DFT results

Within r²SCAN, Sc3Mg2Tc (P-3m1) is found to have a crystal density of 3.83 g cm⁻³, an energy relative to the most stable decomposition products of 88 meV atom⁻¹, an E_coh of 3.70 eV/atom and a density of states at the Fermi energy of 0.72 per eV per atom.
Within r²SCAN, Rh6LaSi4 (P-6m2) is found to have a crystal density of 8.89 g cm⁻³, an energy relative to the most stable decomposition products of -25 meV atom⁻¹, an E_coh of 6.05 eV/atom and a density of states at the Fermi energy of 0.31 per eV per atom.
Experiment gives Pd3Si (Pnma) a density of 10.12 g/cm³ (cementite (D011), calculated from X-ray cell). Pd3Si (Pnma) was studied in r²SCAN, where its crystal density equals 9.94 g cm⁻³, its energy relative to the most stable decomposition products equals -52 meV atom⁻¹, its E_coh equals 4.85 eV/atom and its density of states at the Fermi energy equals 0.20 per eV per atom.
Measurements on Cd2GeO4 (olivine, Pnma) find a density of 6.4 g/cm³ (direct density measurement). Within r²SCAN, Cd2GeO4 (R-3) is found to have a crystal density of 5.76 g cm⁻³, an energy relative to the most stable decomposition products of 63 meV atom⁻¹ and an E_coh of 3.99 eV/atom.
Sr2Bi2S5 (P-3m1) was studied in vdW-DF-cx, where its crystal density equals 5.31 g cm⁻³ and its energy relative to the most stable decomposition products equals 51 meV atom⁻¹.
LiMn2(PO4)(P2O7) (C2) was studied in r²SCAN, where its crystal density equals 3.21 g cm⁻³, its energy relative to the most stable decomposition products equals 39 meV atom⁻¹ and its E_coh equals 5.22 eV/atom.
Within r²SCAN, Sr2Zn7 (R-3m) is found to have a crystal density of 5.98 g cm⁻³, an energy relative to the most stable decomposition products of 46 meV atom⁻¹, an E_coh of 1.75 eV/atom and a density of states at the Fermi energy of 0.40 per eV per atom.
GaSc8S4 (I4/m) was studied in r²SCAN, where its crystal density equals 3.55 g cm⁻³, its energy relative to the most stable decomposition products equals 110 meV atom⁻¹, its E_coh equals 4.94 eV/atom and its density of states at the Fermi energy equals 0.46 per eV per atom.